We ran r²SCAN+rVV10 on HfO$_2$ with the monoclinic P21/c structure, Ba acceptors on 3.12% of the cation sublattice, O-site vacancies (1.56%) providing charge compensation (clamped to the polar phase's (111) plane at -1% biaxial strain, in its own lowest orientation, one quasi-random Hf31BaO63 cell) and found that its Bader charge of Ba (average) is 1.54 e, its Bader charge of Hf (average) is 2.72 e and its Bader charge of O (average) is -1.36 e.
When the antipolar Pbca phase of Hf$_{0.5}$Zr$_{0.5}$O$_2$ with Ba substituted on 6.25% of the cation sites and 3.12% of the O sites vacant for charge compensation (stress-free, one quasi-random Hf15Zr15Ba2O62 cell) is calculated with r²SCAN+rVV10, the Bader charge of Ba (average) is 1.54 e, the Bader charge of Hf (average) is 2.72 e, the Bader charge of Zr (average) is 2.68 e and the Bader charge of O (average) is -1.35 e.
We ran r²SCAN+rVV10 on polar orthorhombic (Pca21) ZrO2 with Ba on 3.12% of the cation sites and compensating vacancies on 1.56% of the O sites (clamped to the polar phase's (001) plane at -1% biaxial strain, in its own lowest orientation, one quasi-random Zr31BaO63 cell) and found that its Bader charge of Ba (average) is 1.53 e, its Bader charge of Zr (average) is 2.68 e and its Bader charge of O (average) is -1.34 e.
We ran r²SCAN+rVV10 on P42/nmc-phase HfO$_2$ whose cation sites are 6.25% Ba and whose O sites are 3.12% vacant, the vacancies compensating the dopant (stress-free, one quasi-random Hf30Ba2O62 cell) (remark: the tetragonal cell is distorted, and is tetragonal only on average) and found that its Bader charge of Ba (average) is 1.55 e, its Bader charge of Hf (average) is 2.73 e and its Bader charge of O (average) is -1.37 e.
We ran r²SCAN+rVV10 on polar orthorhombic (Pca21) Hf$_{0.5}$Zr$_{0.5}$O$_2$ with Ba on 9.38% of the cation sites and compensating vacancies on 4.69% of the O sites (stress-free, one quasi-random Zr15Hf14Ba3O61 cell) (remark: a more distorted form of the stress-free polar phase is lower) and found that its Bader charge of Ba (average) is 1.54 e, its Bader charge of Hf (average) is 2.71 e, its Bader charge of Zr (average) is 2.67 e and its Bader charge of O (average) is -1.35 e.
We ran r²SCAN+rVV10 on Hf$_{0.5}$Zr$_{0.5}$O$_2$ with the monoclinic P21/c structure, Ba acceptors on 3.12% of the cation sublattice, O-site vacancies (1.56%) providing charge compensation (clamped to the polar phase's (111) plane at 0% biaxial strain, in its own lowest orientation, one quasi-random Zr16Hf15BaO63 cell) (remark: the monoclinic phase is strongly distorted) and found that its Bader charge of Ba (average) is 1.54 e, its Bader charge of Hf (average) is 2.72 e, its Bader charge of Zr (average) is 2.68 e and its Bader charge of O (average) is -1.35 e.
We ran r²SCAN+rVV10 on P42/nmc-phase Hf$_{0.5}$Zr$_{0.5}$O$_2$ whose cation sites are 3.12% Ba and whose O sites are 1.56% vacant, the vacancies compensating the dopant (stress-free, one quasi-random Zr16Hf15BaO63 cell) (remark: the tetragonal cell is distorted, and is tetragonal only on average) and found that its Bader charge of Ba (average) is 1.54 e, its Bader charge of Hf (average) is 2.73 e, its Bader charge of Zr (average) is 2.70 e and its Bader charge of O (average) is -1.36 e.
When tetragonal (P42/nmc) Hf0.5Zr0.5O2 with Ba on 6.25% of the cation sites and compensating vacancies on 3.12% of the O sites (clamped to the polar phase's (001) plane at +2% biaxial strain, in its own lowest orientation, one quasi-random Hf15Zr15Ba2O62 cell) is calculated with r²SCAN+rVV10 (remark: the tetragonal cell is distorted, and is tetragonal only on average), the Bader charge of Ba (average) is 1.55 e, the Bader charge of Hf (average) is 2.72 e, the Bader charge of Zr (average) is 2.68 e and the Bader charge of O (average) is -1.36 e.
When P42/nmc-phase HfO$_2$ whose cation sites are 6.25% Ba and whose O sites are 3.12% vacant, the vacancies compensating the dopant (clamped to the polar phase's (001) plane at +2% biaxial strain, in its own lowest orientation, one quasi-random Hf30Ba2O62 cell) is calculated with r²SCAN+rVV10 (remark: the tetragonal cell is distorted, and is tetragonal only on average), the Bader charge of Ba (average) is 1.55 e, the Bader charge of Hf (average) is 2.72 e and the Bader charge of O (average) is -1.37 e.
When P42/nmc-phase ZrO$_2$ whose cation sites are 6.25% Ba and whose O sites are 3.12% vacant, the vacancies compensating the dopant (clamped to the polar phase's (111) plane at -2% biaxial strain, in its own lowest orientation, one quasi-random Zr30Ba2O62 cell) is calculated with r²SCAN+rVV10 (remark: the tetragonal cell is distorted, and is tetragonal only on average), the Bader charge of Ba (average) is 1.54 e, the Bader charge of Zr (average) is 2.68 e and the Bader charge of O (average) is -1.35 e.
When monoclinic (P21/c) ZrO2 with Ba on 6.25% of the cation sites and compensating vacancies on 3.12% of the O sites (stress-free, one quasi-random Zr30Ba2O62 cell) is calculated with r²SCAN+rVV10, the Bader charge of Ba (average) is 1.54 e, the Bader charge of Zr (average) is 2.67 e and the Bader charge of O (average) is -1.34 e.